DFT results

PW91 gives HgNBr [P2_1/c] (at 4 GPa) an average electron effective mass of 0.26 m0.
DFT (PBE) gives cubic SrHfO3 [Pm-3m] (at 3 GPa) an average electron effective mass of 0.48 m0.
DFT (PBEsol) predicts that theta-alumina [C2/m] has an average electron effective mass of 0.37 m0.
DFT (PBEsol) gives Ce2HfO6 [Immm] (uniaxially strained by +2% along [100]) (remark: doubtful) an average electron effective mass of 5.90 m0.
PBE+U predicts that rutile titanium dioxide [P4_2/mnm] (uniaxially strained by -2.4% along [001]) (remark: doubtful) has an average electron effective mass of 0.86 m0. Experiment gives unstrained TiO2 (anatase, I41/amd) an electron mass of 1 m_e (single crystal).
non-SCC DFTB+LJ (tight binding) gives h-BN [P63/mmc] (-1.6% uniaxial strain along [1-100]) an average electron effective mass of 0.56 m0.
DFT (PBE) gives YScAlN3 [C2/m] an average electron effective mass of 0.30 m0.
DFT (PBE) predicts that LiYSeTe [P3m1] has an average electron effective mass of 0.55 m0.
DFT (PBE) predicts that Na2PdC2 [P-3m1] has an average electron effective mass of 0.23 m0.
DFT (PBEsol) gives Sc2InN3 [P-3m1] (+3.6% shear, axes [0001] and [1-100]) an average electron effective mass of 0.34 m0.
DFT (PBEsol) predicts that ordered Mg0.4Zn0.6Se [R3m] has an average electron effective mass of 0.12 m0.
DFT (PBE) predicts that ordered Cd0.5Zn0.5S0.5Se0.5 [P3m1] (+1.5% (11-20) biaxial strain) has an average electron effective mass of 0.09 m0.
PBE+U gives Pb2TiSnO6 [P4/mmm] an average electron effective mass of 0.30 m0.
DFT (PBE) gives ordered AlAs0.5Sb0.5 [R3m] an average electron effective mass of 0.10 m0.
r2SCAN meta-GGA predicts that alpha-lithium nitride (+1% biaxial strain parallel to (0001), zero out-of-plane strain) has an average electron effective mass of 0.35 m0.
r2SCAN meta-GGA gives BaPbSr2Hf4O12 [I4/mmm] (-0.5% (001) biaxial strain) an average electron effective mass of 0.78 m0.